{"compound": "Ca5MgS6", "space_group": "C2/m", "method": "r2SCAN+D3(BJ)-ATM", "energy of formation [eV per atom]": -2.40}